DFT results

Task: estimate the PET-OMat-S (machine-learned potential) result for the (100) surface of Ni2MnGa [I4/mmm] (5.6 Å film).
Answer: surface energy 1.78 J/m²

Q: What does MACE-MPA-0 (machine-learned potential) give for the (100) surface of YSc2N3 [P4/nmm] (4.9 Å film)?
A: The surface energy is 2.38 J/m².

Q: What does EAM (force field) give for the (10-10) face of Ta2Mo [P-3m1] (11.9 Å film)?
A: The surface energy is 2.44 J/m².

Q: What does DFT-PBEsol give for the (001) surface of MgY2 [Cmcm] (5.4 Å film)?
A: The surface energy is 0.95 J/m².